Calculated properties

Within DFT (LDA), In6AsSb5 (#99) is found to have a density of electronic states g(E) within roughly 0.4 eV on either side of the Fermi level of 0.428 states/eV per atom.
Substitutional Co on the Ni site in PtNiCu2 (#139) (1 out of 8) was studied in DFT-HSE06, where its density of electronic states g(E) within roughly 0.4 eV on either side of the Fermi level equals 0.256 states/eV per atom and its maximum atom-resolved spin moment equals 2.631 μB.
Substitutional Cr on the Mn site (next to 4 Co and 4 Mn) in inverse Heusler Mn2CoGa (#216) (1 out of 16) was studied in DFT-PBEsol (remark: doubtful), where its density of electronic states g(E) within roughly 0.4 eV on either side of the Fermi level equals 0.575 states/eV per atom, its DOS spin polarization near E_F equals 59.86 %, its total magnetization of the cell equals 15.27 μB and its maximum atom-resolved spin moment equals 2.616 μB.
Within DFT (LDA), MnNi3Te3Se (#160) is found to have a density of electronic states g(E) within roughly 0.4 eV on either side of the Fermi level of 0.715 states/eV per atom.
Ru3GaAl2 (#65) was studied in v2-sregTM, where its density of electronic states g(E) within roughly 0.4 eV on either side of the Fermi level equals 0.760 states/eV per atom.
Within PBEsol+D3(BJ), BaSrAu6Ga4 (#191) (remark: doubtful) is found to have a density of electronic states g(E) within roughly 0.4 eV on either side of the Fermi level of 0.460 states/eV per atom.
Within DFT (LDA), Ag substituting for Cu in PtCuTe4 (P2/m) (1 in 8) is found to have a density of electronic states g(E) within roughly 0.4 eV on either side of the Fermi level of 0.498 states/eV per atom.
Within mBEEF, ScSnTe (#129) is found to have a density of electronic states g(E) within roughly 0.4 eV on either side of the Fermi level of 0.445 states/eV per atom.
Pd5Cu5B2 (F-43m) was studied in DFT-PBEsol, where its density of electronic states g(E) within roughly 0.4 eV on either side of the Fermi level equals 0.318 states/eV per atom.
Pt5Zn (#123) was studied in optB88-vdW, where its density of electronic states g(E) within roughly 0.4 eV on either side of the Fermi level equals 1.067 states/eV per atom.
Within DFT-PBEsol, a neutral vanadium vacancy in TiV2 (#227) (supercell of 24 atoms) is found to have a density of electronic states g(E) within roughly 0.4 eV on either side of the Fermi level of 1.566 states/eV per atom.
Substitutional Ti on the Nb site (6-fold site) in Nb3B2 (#127) (1 out of 18) was studied in r2SCAN+SOC, where its density of electronic states g(E) within roughly 0.4 eV on either side of the Fermi level equals 0.328 states/eV per atom.
Within DFT-r2SCAN, a neutral Ga vacancy in Ti2Rh2Ni2GaAl (#115) (supercell of 32 atoms) is found to have a density of electronic states g(E) within roughly 0.4 eV on either side of the Fermi level of 0.769 states/eV per atom.
Within DFT-r2SCAN, Ba2In5Ga3 (#115) is found to have a density of electronic states g(E) within roughly 0.4 eV on either side of the Fermi level of 0.267 states/eV per atom.
WMo2Ge3Si3 (#8) was studied in DFT-r2SCAN, where its density of electronic states g(E) within roughly 0.4 eV on either side of the Fermi level equals 0.141 states/eV per atom.
Within v2-sregTM, substitutional Mg on the Si site in Ta2Si (#140) (x_Mg = 12.5%) is found to have a density of electronic states g(E) within roughly 0.4 eV on either side of the Fermi level of 0.599 states/eV per atom.